Formula & Case & Theory & Shortest Ni-Mo distance [Å] & Bader charge of the Ni solute [e] & Expansion normal to the boundary, relative to the clean one [Å] \\
\hline
Ni at the Σ9 (114)[1-10] symmetric tilt grain boundary in bcc Mo & substituting for Mo, 1.19 solute atoms per nm² & r²SCAN & 2.45 & -0.77 & -0.09 \\